First-principles data

hydroxylated (0001) surface of α-quartz SiO2 with 9.7 geminal silanol groups nm⁻², etch step (*O)2SiF2 + HF(g) + H2O(g) → (*O)SiF3 + *OH + H2O(g) (HF breaking the Si-O back bond, with H2O as the proton's relay), 1.44 nm² surface cell
functional: r²SCAN+rVV10
remark: not checked against measurements; a better way to the gas may need less
desorption energy of the gaseous product: 0.67 eV

hydroxylated α-Al2O3(0001), with 15.3 bridging OH per nm², reaction O-H* + Ir(acac)3 → O-Ir(acac)2* + Hacac (first ligand exchange), 1.37 nm² cell
functional: HSE06-D3(BJ)//r²SCAN+rVV10
remark: not checked against measurements
desorption energy of the gaseous product: 1.50 eV

H-covered InP(001)-2×2, reaction Ga(C2H5)3(g) + H* → Ga(C2H5)2* + C2H6(g) (exchange with a surface group; the molecule's C atom bonds to the surface group's H atom, and the rest of the molecule stays on the surface) at a surface P atom, one H on each dimer, 1.39 nm² cell
functional: HSE06-D3(BJ)//r²SCAN+rVV10
remark: not checked against measurements; includes a rearrangement after desorption
desorption energy of the gaseous product: -0.11 eV

Si(001) 2×1 surface with the first layer replaced by Ge, without co-adsorbates, reaction SnH2* → Sn* + H2(g) (elimination from an adsorbed fragment; the group's H leaves with one of its own H atoms) bridging neighbouring atoms of two dimers in one row (Ge and Ge), 2.36 nm² surface cell
functional: rev-vdW-DF2//r²SCAN+rVV10
remark: not checked against measurements; the surface rearranged as it relaxed
desorption energy of the gaseous product: 0.08 eV

amorphous Ta2O5 with 4.7 OH per nm², reaction O-H* + AlEt3 → O-AlEt2* + C2H6 (first ligand exchange), 1.27 nm² cell
functional: RPBE//r²SCAN+rVV10
remark: not checked against measurements; includes a rearrangement after desorption; one patch of a glass that a learned potential made
desorption energy of the gaseous product: -0.96 eV

Rh(111) + 6.0 Cl nm⁻² (terrace), etch step *RhCl2 + *Cl → RhCl3(g) (the Rh is an adatom, and takes Cl from the terrace), 0.99 nm² surface cell
functional: RPBE//r²SCAN+rVV10
remark: not checked against measurements; its electronic state is in doubt; r2SCAN+rVV10's magnetism here may be an artefact; the open-shell product is less sure
desorption energy of the gaseous product: 1.35 eV
desorption energy of the gaseous product (from its lowest adsorbed form found): 1.47 eV

MgO(111) hydroxylated to 13.1 bridging OH per nm², reaction O-H* + Hf(NMe2)4 → O-Hf(NMe2)3* + HNMe2 (first ligand exchange), 0.91 nm² surface cell
functional: HSE06-D3(BJ)//r²SCAN+rVV10
remark: not checked against measurements; includes a rearrangement after desorption
desorption energy of the gaseous product: -0.08 eV

biaxially strained Cl-covered Si(001)-(2×1), ε = −1.5%, reaction GeH4(g) + Cl* → H* + GeH3Cl(g) (exchange with a surface group; the two bonds swap partners) at a surface Si atom, 2.29 nm² surface cell
functional: HSE06-D3(BJ)//r²SCAN+rVV10
remark: not checked against measurements; includes a rearrangement after desorption
desorption energy of the gaseous product: -0.01 eV